Calculated properties

1. rhombohedral P4Te3 (R-3m, #166): HSE06 calculated energy gap 0.00 eV